| formula | symmetry | theory | lowest optical-branch frequency at the BZ center (negative for an imaginary mode) [cm-1] |
|---|---|---|---|
| ordered InP0.25Sb0.75 | I-42m, no. 121 | SOGGA | 39.65 |
| intermetallic FePdNi6 | P-6m2, no. 187 | EAM (force field) | 103.3 |